DFT results

Mg4CdS5 in P3m1, holes; HSE06 with spin–orbit coupling; Seebeck coefficient S at T = 900 K and doping concentration 1e+18 cm⁻³: 629 uV/K; Seebeck coefficient S at T = 900 K and doping concentration 1e+19 cm⁻³: 431 uV/K; Seebeck coefficient S at T = 900 K and doping concentration 1e+20 cm⁻³: 238 uV/K; Seebeck coefficient S at T = 900 K and doping concentration 1e+21 cm⁻³: 79 uV/K